According to PBEsol ΔSCF on r2SCAN+rVV10 geometries, an N atom (in C8H24N4Ta; bonded to 2 C and Ta; one of 2 alike) of the adsorbed product of the step O-H* + Ta(NMe2)5 → O-Ta(NMe2)4* + HNMe2 on hydroxylated monoclinic ZrO2(001), with 7.5 bridging OH per nm² (coverage 0.93 per nm²) (remark: not checked against measurements; the product may have lower forms) has a N 1s core-level shift vs. N bonded to 2 C and Ta in gas-phase Ta(NMe2)5, averaged over 5 such atoms of -0.13 eV.
According to r2SCAN+rVV10 on r2SCAN geometries, the recoil ejection of In from the surface of amorphous InGaZnO₄ with 2 F substituted for each O at 7.7 per nm², from the bare surface (outward kick perpendicular to the surface on the In atom (2 In-O plus 4 In-F surface bonds, 1.78 Å below the top atom), 1.16 nm² supercell at 0 K) (remark: not checked against measurements; a learned potential made the glass) has a vertical dissociation energy for removing a neutral indium atom at fixed geometry of 14.40 eV.
At the r2SCAN+rVV10 level, an N atom (bonded to 2 C and Ge; N-C 1.47 to 1.48 Å, N-Ge 1.89 Å) of intact adsorbed Ge(NMe2)4 on bare Cu(111) surface (adsorbed at a surface density of 1.14 × 10¹⁴ per cm²) shows a Δz above the uppermost heavy atom of the adsorbate-free surface of 2.6 Å.
According to ωB97M-V/SMD//B3LYP-D4, the third transition state in the aqueous cleavage of the In-O bond of InF2(H2O)-OIn(OH)2(H2O) (a cluster model of In2O3) by H2O2 (keeping its O-O bond) (3 further explicit waters, etchant at 1 mol/L, a path on which the metal first binds the new group; at this point: In-O breaks) (remark: a structure keeps a stray imaginary mode) has an In(central)–O(leaving) Wiberg index of 0.06, a partial charge on the central In from IAO population analysis of 1.63 e and an IAO-derived partial atomic charge on the O being displaced of -0.90 e.
At the hybrid DFT (HSE06) level, an oxygen monovacancy neighboring gallium incorporated on the titanium sublattice (V_O–Ga_Ti) in rutile TiO₂ (space group P4₂/mnm, no. 136) (charge +2, spin 1/2, about C1 symmetry, nucleus: O with 2 Ti at 1.90 to 2.01 Å and 1 Ga at 1.95 Å, 2.68 Å from the atom with the most spin) shows a p-projected spin magnetization within the atom's PAW sphere of 0.016 electrons.
According to r2SCAN-D4/SMD//B3LYP-D4, H₂PO₄⁻-mediated Ti–O bond scission in the TiO₂ model cluster Ti(OH)₃-OTi(OH)₃ in water (1 M etchant, 3 more waters treated explicitly, bond from the metal to the incoming group forms first) (remark: this method missed its lab check; includes the metal's uptake of water; the metal may hold too few waters; forms with a further bridge, which can be much lower, were left out) has a Gibbs free energy of the intermediate (bond intact, new non-water ligand on the metal) relative to the separated reactants at 25 °C of -48.5 kJ mol⁻¹ and a free energy of the second transition state (Ti–O bond breaking) relative to the isolated reactants at 25 °C of 4.4 kJ mol⁻¹.
At the DD-r2SCAN level, Ca on Al's site next to a vacancy of Al in wurtzite AlN (space group P63mc) (net spin 2 μB at charge -2 and 1 μB at charge -3, in a metastable form at charge -2) (remark: the pair isn't bound at some charges; the carrier changes its orbital on the way; such barriers missed their lab check, and real ones can be far lower) shows a Marcus electron-capture barrier, q = -2 of 2.18 eV and a hole capture barrier from Marcus theory (initial charge state -3) of 1.74 eV.
At the hybrid DFT (HSE06) level, oxygen vacancy with incorporated fluorine near the interface between amorphous La₂O₃ and the amorphous SiO₂ beneath it (6.1 angstroms inside the La₂O₃ (amorphous) from interface 1) (remark: one site in one model; includes a wider rearrangement of the stack; not checked against measurements) shows a F dissociation energy to interstitial F 5.2 Å into a-La₂O₃, E_F at the CBM of a-La₂O₃ of -1.94 eV.
According to r2SCAN+rVV10//rev-vdW-DF2, gaseous Hf2(NMe2)8 in the saturated vapor over solid Hf2(NMe2)8 (molecular crystal, sp. gr. C2/c, Z(primitive) = 2) (remark: the same calculation in rev-vdW-DF2 missed its lab check on differences between like compounds; melting and decomposition are ignored; a very soft mode may overstate the entropy and pressure) has a vapor mole fraction y_i at P_sat = 1 Torr of 2.7e-10.
At the HSE06 on r2SCAN geometries level, an O atom (bonded to 3 In and 1 Zn at 2.10 to 2.20 Å) in amorphous In-Zn oxide (In:Zn = 5:1) (defect-free, quenched sample 6) (remark: such values missed their lab check; a learned potential made the glass; the sign means little, as η is near 1) shows a ¹⁷O quadrupolar coupling constant C_Q of 1.30 MHz.
At the PBEsol on HSE06 geometries level, iron incorporated on the silicon sublattice (Fe_Si) in zincblende SiC (3C polytype, charge +2, spin 1, about Td symmetry, nucleus: Si with 4 C at 1.88 to 1.89 Å, 5.34 Å from the atom with the most spin, mean of 12 alike) (remark: may be spin-contaminated; the isotropic part lacks core polarization) shows a ²⁹Si Fermi contact term of -0.30 MHz and a ²⁹Si anisotropic hyperfine parameter b (with A∥ = a + 2b) of -0.10 MHz.
According to DFT (r2SCAN), Y/H co-substituted tetragonal ZrO₂ of space group P42/nmc, with Y on 3.12% of cation sites and H on 1.56% of anion sites (zero stress, one Zr₃₁YO₆₃H special quasirandom structure (SQS)) (remark: not checked against measurements) has a calculated band gap (counting any defect levels) of 4.51 eV.
At the r2SCAN+rVV10//rev-vdW-DF2 level, the elementary step CHCCCC* → CHCCC* + C* on RuAl(110) with mixed Al/Ru termination (remark: not checked against measurements; the slab's lower magnetic state isn't used) shows a ΔE_rxn (species adsorbed separately) of -0.52 eV.
According to PBEsol on HSE06 geometries, zirconium incorporated on the aluminum sublattice neighboring germanium incorporated on the aluminum sublattice (Zr_Al–Ge_Al) in α-Al₂O₃ (space group R-3c, no. 167) (charge +1, spin 1/2, about C3 symmetry, nucleus: O with 4 Al at 1.86 to 1.98 Å, 4.89 Å from the atom with the most spin, mean of 3 alike) (remark: this charge is never the stable one) has a ¹⁷O hyperfine coupling (A_xx + A_yy + A_zz)/3 of -4.15 MHz, an electron–nuclear dipolar coupling constant T for ¹⁷O (A∥ = A_iso + 2T) of -1.07 MHz, a ¹⁷O quadrupole coupling constant of 2.71 MHz and a site spin magnetisation (Voronoi-cell integration) of 0.006 electrons.
According to DFT (PBEsol), Ga randomly substituted for Ir in Ir (space group Fm-3m, no. 225) (concentration of 12.0 per 100 host sites) has an RMS atomic displacement from lattice sites of 0.04 Å and a largest eigenvalue of the strain tensor relative to the volume-matched perfect crystal, in any cell, accurate to within 2 points of 0.2 %.
At the harmonic transition-state theory on RPBE//rev-vdW-DF2 level, the dissociation of adsorbed Co(CO)₃(NO) into adsorbed Co(CO)₃ and NO on the Al/Co-terminated CoAl(110) surface bearing 2.2 CH₃CH(CH₂)CH₃ per nm² (supercell area of 0.91 nm²) (remark: the layer rearranges into a higher form than its reference, and a lower one may exist; the barrier may be far too high, as the top wasn't joined to the reactant; no saddle, as the path falls straight to the products; may be too fast, as any rise to the separated fragments isn't counted) shows a log10 of the reactive sticking coefficient at 300 °C, neglecting site blocking by the layer of -6.2.